Calculated properties

beta-Ge<sub>3</sub>N<sub>4</sub>
functional: GGA-PBE
theoretical energy band gap: 2.00 eV